Computed values

* tetragonal ordered Sn0.125Ge0.75Si0.125 in I-4: HSE06 hybrid DFT lattice parameter a 5.756 Å, lattice parameter c 11.51 Å, crystal density 5.073 g/cm³, mean nearest-neighbour distance 2.461 Å, mean Ge–neighbor distance (4 nearest neighbors) 2.486 Å
* monoclinic Mg4Ni5Sn6 in Cm: r2SCAN meta-GGA lattice parameter a 7.442 Å, length of lattice vector b 4.296 Å, lattice parameter c 17.82 Å
* rhombohedral ordered Mg0.25Cd0.25Hg0.5Te in R3m: HSE06 hybrid DFT lattice parameter a 4.630 Å, lattice parameter c 45.18 Å, crystal density 6.226 g/cm³, mean nearest-neighbour distance 2.825 Å, minimum nearest-neighbour distance 2.804 Å
* orthorhombic Ca2Pt3ZnSi4 in C222, Ga atom occupying a Si lattice site (site 1 of 3), 1 in 12: r2SCAN meta-GGA lattice parameter a 5.882 Å, length of lattice vector b 5.898 Å, lattice parameter c 10.10 Å, doped-site bond distance d_avg, averaged over the 4 nearest neighbours 2.507 Å, atomic volume change ΔΩ/Ω0 0.629 %
* tetragonal FeIr7 in I4/mmm, Mn atom occupying a Fe lattice site, 1 in 4: DFT (PBEsol) lattice parameter a 5.381 Å, lattice parameter c 7.612 Å, doped-site bond distance d_avg, averaged over the 12 nearest neighbours 2.689 Å, atomic volume change ΔΩ/Ω0 0.097 %
* monoclinic TaNb6C3N4 in Cm, Cl atom occupying a N lattice site (site 4 of 4), 1 in 12: r2SCAN meta-GGA lattice parameter a 7.774 Å, length of lattice vector b 3.014 Å, lattice parameter c 13.57 Å, doped-site bond distance d_avg, averaged over the 6 nearest neighbours 2.403 Å, atomic volume change ΔΩ/Ω0 1.988 %
* monoclinic Mg2Zn4S5Se in Cm, Ga atom occupying a Zn lattice site (site 2 of 4), 1 in 12: r2SCAN meta-GGA lattice parameter a 14.52 Å, length of lattice vector b 3.915 Å, lattice parameter c 9.365 Å, doped-site bond distance d_avg, averaged over the 4 nearest neighbours 2.511 Å, atomic volume change ΔΩ/Ω0 1.225 %
* monoclinic Ga2AlAs3 in C2: HSE06 hybrid DFT lattice parameter a 12.71 Å, length of lattice vector b 5.683 Å, lattice parameter c 8.038 Å, crystal density 4.718 g/cm³, mean nearest-neighbour distance 2.459 Å, lattice parameter β (conventional cell) 108.4 deg
* tetragonal HgSnAs2 in I-42d: r2SCAN meta-GGA lattice parameter a 6.147 Å, lattice parameter c 12.08 Å
* trigonal Nb4MoCN4 in P3m1: r2SCAN meta-GGA lattice parameter a 2.946 Å, lattice parameter c 14.34 Å
* monoclinic ordered Cd0.4Zn0.6S0.4Te0.6 in Cm: r2SCAN meta-GGA lattice parameter a 7.360 Å, length of lattice vector b 4.249 Å, lattice parameter c 17.61 Å
* MAX-phase Ti2GaN, Zr atom occupying a Ti lattice site, 1 in 16: r2SCAN meta-GGA lattice parameter a 3.017 Å, lattice parameter c 13.31 Å, doped-site bond distance d_avg, averaged over the 3 nearest neighbours 2.210 Å, atomic volume change ΔΩ/Ω0 1.666 %